Compound	Space group	Method	Remark	Result
CdSnAs2	P-4m2	r²SCAN+rVV10	-	stiffness matrix element C$_{11}$ 97.8 GPa; stiffness matrix element C$_{12}$ 27.0 GPa; stiffness matrix element C$_{13}$ 47.1 GPa; stiffness matrix element C$_{33}$ 83.0 GPa; stiffness matrix element C$_{44}$ 32.9 GPa; stiffness matrix element C$_{66}$ 15.0 GPa
yttrium nickel zinc germanide (Y$_2$Ni$_4$ZnGe$_3$)	P-4m2	r²SCAN	-	interband ε$_2$ at 0.5 eV 83; interband ε$_2$ at 0.75 eV 38; interband ε$_2$ at 1 eV 25; interband ε$_2$ at 1.25 eV 18; interband ε$_2$ at 1.5 eV 14; interband ε$_2$ at 2 eV 14
intermetallic Co$_2$PdPt$_3$	P4/mmm	r²SCAN	-	μ_Co 2.24 Bohr magnetons; μ_Pd 0.24 Bohr magnetons
intermetallic Mg$_5$Ir$_4$Sn	C2/m	r²SCAN	-	reflectance (λ = 450 nm) 49 %; reflectance (λ = 550 nm) 55 %; reflectance (λ = 633 nm) 61 %; reflectance (λ = 650 nm) 62 %
intermetallic Sr$_3$Au$_3$Zn$_2$	Cmcm	r²SCAN	-	shortest Au–Zn distance 2.64 Å; shortest Sr–Au distance 3.22 Å; shortest Sr–Zn distance 3.24 Å
CdPtRh2O6	Cmmm	r²SCAN	metallic, and in good metals electrons carry most of the heat	K/μ 2.89; longitudinal speed of sound 5.93 km/s; S-wave velocity V$_S$ 2.89 km/s; Debye velocity 3.24 km/s; Debye temperature θ$_D$ 428 K; minimal lattice thermal conductivity (k$_{min}$) 1.3 W m⁻¹ K⁻¹
MgBa$_4$Ge$_2$N$_6$	Fddd	r²SCAN + spin-orbit coupling	-	spin-splitting energy ΔE (VB) 0.00 meV; valence-band spin-splitting strength α$_v$ 0.00 eV Å; conduction-band spin splitting 0.00 meV; conduction-band spin-splitting coefficient α 0.00 eV Å
AsHS$_2$	Pna2$_1$	r²SCAN+rVV10 shifted to the HSE06 gap	-	direct absorption onset at α = 1 μm⁻¹ 3.55 eV; calculated blueshift of the absorption onset from the bandgap 0.13 eV; direct absorption onset at α = 10 μm⁻¹ 3.60 eV; linear absorption coefficient (direct transitions, 589 nm) 0.00 per μm; ideal solar cell efficiency η (thickness L = 0.5 μm, direct absorption) 1.0 %
Hf2ZrZn	P4/mmm	r²SCAN	-	DOS at the Fermi level 0.93 per eV per atom
Mg2Ag9Al4	P-3m1	r²SCAN	-	enthalpy of formation 0.0 eV atom⁻¹
intermetallic BaCa$_3$Ni	Pm-3m	r²SCAN	-	enthalpy of formation 0.0 eV atom⁻¹
rubidium lutetium telluride (RbLuTe$_2$)	P6$_3$/mmc	r²SCAN+rVV10	-	energy above the ground-state hull 0.0 meV atom⁻¹; cohesion energy 4.17 eV atom⁻¹; density 6.04 g/cm^3; heat of formation with spin-orbit effects included -1.554 eV atom⁻¹
mercury thallium oxide (Hg$_3$Tl$_4$O$_2$)	C2/m	r²SCAN+rVV10	-	interband ε$_2$ at 3 eV 13; interband ε$_2$ at 5 eV 5.4
Y2Ni3PtGa2	P3m1	r²SCAN	-	shortest Ni–Ga distance 2.46 Å; shortest Pt–Ga distance 2.53 Å; shortest Y–Ni distance 2.71 Å
intermetallic MnFe$_3$	Pmm2	r²SCAN	-	spontaneous magnetization 2.75 T; Fermi-level spin polarization -55 %
intermetallic MoCo$_2$Zn$_2$	Cmmm	r²SCAN	-	Mo-4d N(E$_F$) per eV per Mo atom 0.59; Co-3d N(E$_F$) per eV per Co atom 0.59; Zn-3d N(E$_F$) per eV per Zn atom 0.009